Computed values

DFT-r2SCAN predicts that CsBa2Ac8Al7Ti2Ta2O34 (space group No. 123) has a net spin moment of 0.00 μ_B/atom.